DFT results

W-Co-Ag compound W<sub>4</sub>CoAg (space group R-3m) by EAM (force field) (remark: doubtful: it relaxed to a cell whose proportions differ from the given one's by over 8%) → bulk modulus 223 GPa
Zn<sub>4</sub>SnSiO<sub>8</sub> (space group F-43m) by SevenNet-l3i5 (machine-learned potential) → bulk modulus 154 GPa
Au-Ag-In-Ga compound AuAg<sub>7</sub>InGa (space group Pm) by MACE-MPA-0 (machine-learned potential) → bulk modulus 73 GPa
hexagonal diamond Si (space group P63/mmc) by LDA → bulk modulus 93 GPa; vs lab value: Si (Fd-3m): bulk modulus = 100 GPa (single crystal, 298 K, from single-crystal elastic constants)